| Formula | Space group | Functional | Remark | Net moment [μB per atom] |
|---|---|---|---|---|
| Cu₅In₁₇Se₂₈ | P1 | r2SCAN+rVV10 | - | 0.00 |
| GdIn₃Ga₈F₃₆ | P3 | DFT (r2SCAN) | the magnetic order is undecided | 0.15 |